{"formula": "H-terminated Si(001)-(2×1)", "case": "band of the scissor of GeH2 bonded to two Si (2 modes per cell) at the reacting site before the step H* + H* → H2(g) (with one atom from each of two neighbouring top atoms that aren't dimerised (GeH-H and GeH-H); each site atom also has an outer H), 2.4 nm² supercell", "xc": "DFT (PBEsol)", "intensity-weighted band center in the harmonic approximation [cm⁻¹]": 797}
{"formula": "low-cristobalite SiO2(101) (single-silanol coverage: 4.9 nm⁻²)", "case": "band of the torsion of OH bonded to Si (mixed with the Si-O stretch of OH bonded to Hf and Si; one mode per cell) at the reacting site before the step Hf-O-H* + SiH3(NiPr2) → Hf-O-SiH3* + HNiPr2 (earlier: HfCl4 binds at O-H and loses Cl as HCl, then H2O replaces the grafted group's Cl with OH, releasing HCl (three times)), 1.6 nm² supercell", "xc": "r2SCAN+rVV10", "remark": "such values missed their lab check in r2SCAN+rVV10", "harmonic normal-mode frequency [cm⁻¹]": 839}